DFT results

When Be2 Hg1 S4 Zn1 [Cm] is calculated with r2SCAN-L, the directionally averaged hole effective mass (harmonic mean) is 0.556 m0.
When Cu substituting for Mg (site 1 of 2) in Mg2SnGeN4 [Pc] (25% Cu) is calculated with WC, the total spin magnetic moment of the cell is 1 Bohr magnetons and the maximum local spin moment is 0.466 Bohr magnetons.
When Ag4 Au5 [I4/mmm] is calculated with r2SCAN+D4, the electronic DOS in a window of about ±0.2 eV centered on the Fermi energy is 0.254 states/eV per atom.
We ran PET-OMat-S+D3(BJ) (machine-learned potential) on a substitutional As impurity at the S site (site 1 of 4) in Pt1 S4 Sn1 [P-3m1] (1 in every 24 substituted) and found that its energy of substitution is 1.66 eV.
When C1 S7 Zn8 [Cm] (two solute atoms near each other) is calculated with HSE06 hybrid DFT (remark: doubtful: it includes the strain energy of another functional's geometry), the defect pairing energy (negative when pairing is favourable) is 0.210 eV.
When a (100)-oriented surface of Si1 Ti8 [I4/mmm] (film thickness 12.9 Å) is calculated with WC, the electronic DOS in a window of about ±0.2 eV centered on the Fermi energy is 1.263 states/eV per atom.
When a Zn substitutional in bcc V (1 in every 32 substituted) is calculated with HSE06 hybrid DFT, the electronic DOS in a window of about ±0.4 eV centered on the Fermi energy is 1.077 states/eV per atom.
When a neutral Au vacancy defect in Au2 K1 Te2 Tl1 [P-3m1] (24-atom cell, μi = μi(pure element)) is calculated with SevenNet-0 (machine-learned potential), the energy of formation is -0.07 eV.
When a neutral O vacancy (site 5 of 8) in Ti3SiO8 [Cm] (36-atom cell) is calculated with r2SCAN meta-GGA, the average outward displacement of the defect's nearest neighbors is 0.001 Å and the maximum change in position of a host atom is 0.164 Å.
We ran DFT-LDA on a substitutional W impurity at the Pt site in pyrite PtN2 (1 in every 8 substituted) and found that its calculated HOMO-LUMO energy gap ΔEHL is 0.000 eV.
When the (10-10) surface of ZrRhAs [P-62m] (17.2 Å film) is calculated with HSEsol, the calculated bandgap energy is 0.00 eV.
When a neutral Al-on-In antisite (site 1 of 2) in In3Al2Sb5 [Cm] (30-atom cell) is calculated with r2SCAN50+SOC, the calculated max. energy gap near EF is 2.844 eV and the calculated HOMO-LUMO energy gap ΔEHL is 2.844 eV.
When C5 Hf1 Nb1 Ti3 [I4mm] is calculated with r2SCAN-L, the electronic DOS in a window of about ±0.4 eV centered on the Fermi energy is 0.226 states/eV per atom.
When B1 Ca1 Pt3 [P4mm] is calculated with DFT (PBEsol) (remark: doubtful), the electronic DOS in a window of about ±0.4 eV centered on the Fermi energy is 0.362 states/eV per atom.
We ran r2SCAN+D3(BJ)-ATM on a (101)-oriented surface of In4 Ta1 Ti5 [P4/mmm] (film thickness 11.7 Å) (remark: doubtful: it includes the strain energy of another functional's geometry) and found that its specific surface energy is 1.94 J m-2.
We ran DFT (PBEsol) on Co6 Ni5 [C2/m] and found that its calculated bandgap energy is 0.00 eV.
We ran HSEsol on As2 Ba1 Sb1 [C2/m] and found that its electronic DOS in a window of about ±0.4 eV centered on the Fermi energy is 0.057 states/eV per atom.
When Co2 Ni6 Pt1 [C2/m] is calculated with DFT (PBEsol), the magnetic moment per atom is 0.85 μB/atom.
When a neutral C vacancy in Si11C [P-4m2] (48-atom cell, Si-rich) is calculated with HSE06 hybrid DFT (remark: doubtful: it includes the strain energy of another functional's geometry), the energy of formation is 2.43 eV.
When a substitutional Ge impurity at the Al site in Al2 O9 Sr3 Ta1 [P-3m1] (1 in every 6 substituted) is calculated with r2SCAN+rVV10, the energy of substitution is 1.86 eV.
We ran r2SCAN meta-GGA on ScZn2 [P-62m] and found that its unit-cell edge length a is 7.051 Å and its cell parameter along the c axis is 3.549 Å.
When As substituting for Si in ThSi2-type YSi2 [I41/amd] (1 in 20) is calculated with MACE-MPA-0 (machine-learned potential), the energy of substitution is 0.07 eV.
When the (110) surface of SrPbSe2 [P4/mmm] (15.4 Å film) is calculated with DFT-LDA (remark: doubtful: it includes the strain energy of another functional's geometry), the specific surface energy is 0.30 J m-2.
We ran MACE-MPA-0 (machine-learned potential) on a substitutional Hf impurity at the Sc site in B2 Rh5 Sc2 Ti1 [P4/mbm] (1 in every 8 substituted) and found that its energy of substitution is 0.21 eV.